According to PBEsol, Co2PBr in P-6m2 has a cell volume per atom of 13.7 Å^3/atom.